Simulation summary

Within ωB97M-V//ωB97X-D3(BJ), bond cleavage in gaseous PdOF⁻ yielding PdO⁻ and a neutral F atom (remark: not checked against measurements) is found to have a dissociation energy D_0 of 5.19 eV.
Within PBE0-D3(BJ)//ωB97X-D3(BJ), the gas-phase dissociation SiMe(NMe2)2 → Si(NMe2)2 + CH3 (remark: not checked against measurements) is found to have an energy required to break the bond at T = 0 K of 1.86 eV.
splitting of chemisorbed SiFI into adsorbed SiI and a fluorine adatom on Si-terminated CoSi2(111) was studied in rev-vdW-DF2 (remark: not checked against measurements), where its ΔrE for separately adsorbed species equals 0.14 eV.
Within RPBE//rev-vdW-DF2, OH adspecies on the Si-terminated (011) surface of PtSi (cell axes b < a < c) (remark: the same calculation in rev-vdW-DF2 missed its lab check) is found to have a formation energy relative to H2O(g) and H2(g) of -1.21 eV.
A monovacancy (V_C) in diamond (carbon) (total magnetic moment 2 μB for q = 0 and 3 μB for q = -1, metastable configuration at q = 0) was studied in DFT (r2SCAN), where its mass-weighted displacement ΔQ between charge states 0 and -1 equals 0.38 amu^½ Å and its max. atomic displacement, 0/-1 equals 0.04 Å.
Within transition-state theory on optB88-vdW//r2SCAN+rVV10, the reaction RuEt(CO)2* + H2 → RuH(CO)2* + C2H6 on methylated amorphous SiO2 (a model of SiOCH), with 2.8 Si-CH3 and 1.4 OH per nm², carrying the product of O-H* + RuCpEt(CO)2 → O-RuEt(CO)2* + CpH (cell footprint 1.45 nm², gas pressure set to 10 Pa) (remark: not checked against measurements; one patch of a glass that a learned potential made; the adsorbed molecule has a nearly broken bond; the slab may have a lower form) is found to have an Ea(from adsorbed state, 250 °C) in the Arrhenius rate law of 0.05 eV and a log10 of the rate constant from the adsorbed state in s⁻¹ at 250 °C of 11.9.
Cu3Sn in No. 194 (after r2SCAN structural relaxation) was studied in r2SCAN + spin-orbit coupling, where its ρ₀λ product along a (constant mean free path approximation) equals 10.0 ×10⁻¹⁶ Ω m², its ρ₀λ product along c (constant mean free path approximation) equals 9.86 ×10⁻¹⁶ Ω m² and its ratio λ/⟨σ⟩ of mean free path to direction-averaged conductivity (constant λ) equals 9.96 ×10⁻¹⁶ Ω m².
aqueous-phase silicon–oxygen bond scission by OH⁻ in silicon oxynitride modeled as the Si(NH2)(OH)2-OSiH3 cluster (plus 3 explicit H2O, etchant conc. 1 M, proceeding associatively) was studied in r2SCAN-D4/SMD//B3LYP-D4 (remark: this method missed its lab check), where its free energy of the pre-reaction complex with respect to the isolated reactants at 25 °C equals -12.9 kJ/mol, its G_rel of the Si–O bond-forming, H-transfer transition state TS1 (25 °C, zero at separated reactants) equals 34.6 kJ/mol, its ΔG(INT) vs. separated reactants (adduct, 25 °C) equals 7.2 kJ/mol, its G(TS2) − G(separated reactants) for the Si–O bond-breaking step at 25 °C equals 21.8 kJ/mol and its free energy of the product complex with respect to the isolated reactants at 25 °C equals -23.1 kJ/mol.